First-principles data

Formula  Symmetry  Case  Method  Result
orthorhombic ScTaAl2  Pmn21, #31  (001) in-plane biaxial strain of +2%  LAK  density of states within about 0.2 eV of the Fermi energy 0.519 states/eV per atom
orthorhombic HfPtSi2  Pmn21, #31  (001) in-plane biaxial strain of -2.4%  PW91  density of states within about 0.2 eV of the Fermi energy 0.310 states/eV per atom
FeCo3  Pmmm  -  LDA  density of states within about 0.2 eV of the Fermi energy 1.285 states/eV per atom; average Fermi velocity 2.520 10⁵ m/s; spin polarisation near the Fermi level -25.72 %; largest local spin magnetic moment μ_spin 2.258 μ_B
rhombohedral ordered MnS0.8Se0.2  R3m, #160  -  PBEsol  density of states within about 0.2 eV of the Fermi energy 0.623 states/eV per atom; spin polarisation near the Fermi level -33.56 %; largest local spin magnetic moment μ_spin 4.215 μ_B